Calculated properties

We ran SOGGA on rhombohedral Ag2S3 (space group R-3m) (7.5 GPa) and found that its computed band gap is 0.0 eV.